Computed values

[MACE-MPA-0 (machine-learned potential)] Fe2Co2Ge (space group R-3m) (remark: without LO-TO splitting): maximum zone-center phonon frequency (no LO-TO splitting) = 244 cm-1
[vdW-DF2] NiCl2 (space group P63mc), Sb_Ni center, 1 of 18 replaced: calculated widest band gap in the vicinity of the Fermi level = 1.105 eV, calculated HOMO-LUMO gap = 0.000 eV; vs experiment: undoped NiCl2 (R-3m): band gap 4.7 eV
[DFT-LDA] Sc2CuAl (space group P4/mmm): density of states N(E) averaged over approximately EF ± 0.4 eV = 0.736 states/eV per atom, GH = 48.96 GPa, aggregate Young's modulus Y (VRH) = 125.3 GPa, second-order elastic constant C11 = 135.7 GPa, second-order elastic constant C12 = 65.73 GPa, second-order elastic constant C13 = 81.35 GPa
[hybrid DFT (HSE06)] 2H-BaNiO3 (space group P63/mmc), Pd_Ni center, 1 of 6 replaced (remark: doubtful: it includes the strain energy of another functional's geometry): substitution energy E_sub = 1.49 eV